formula, space group, functional, formation energy [eV per atom], lab value
LaRhTe, F-43m, r²SCAN, -1.27, -
Li4BaAs2, #166, r²SCAN, -0.99, -
EuPb3, Pm-3m, r²SCAN+rVV10, -0.51, "formation enthalpy = -41.94 kcal/mol, or -0.4547 eV/atom (AuCu3 type, 298 K, DTA)"
SrCu2Cd(CN)4, #6, r²SCAN, -0.02, -
Cs2AgCuO2, #44, r²SCAN, -0.96, -
EuRh3C, #221, r²SCAN, -0.28, -
Li4ScMgBi3, #20, r²SCAN+rVV10, -0.61, -
Mn3NiN, #11, r²SCAN+rVV10, -0.27, -
ZrTa2Os3Si3, Ima2, GGA-PBE, -0.66, -
U16O31, I-43m, r²SCAN+U, -3.63, -
Pd5AgP, #123, r²SCAN, -0.33, -
Li3Mn2As2, #99, r²SCAN, -0.57, -
Rb2WF6, #164, r²SCAN+U, -2.97, -
Cs2AgMoF6, #225, r²SCAN+U, -2.65, -
RbTlSe, #215, r²SCAN+rVV10, -0.82, -
CsLaHfO4, #62, HSEsol, -3.08, -